Sr2Sc2Ge2O (space group I4/mmm, No. 139); DFT (r2SCAN); average volume per atom: 22.6 Å³/atom